DFT results

1. cubic Y₂O₃ (Ia-3), oxygen–germanium complex (Oᵢ–Ge_Y), charge 0, spin 1/2, on the Y site with 6 O at a mean 2.28 Å, about C1 symmetry: DD-PBE0 on HSE06 geometries (remark: this charge is never the stable one) total spin population on the Ge atoms 0.01 electrons, total spin population on the O atoms 1.02 electrons, total spin population on the Y atoms -0.03 electrons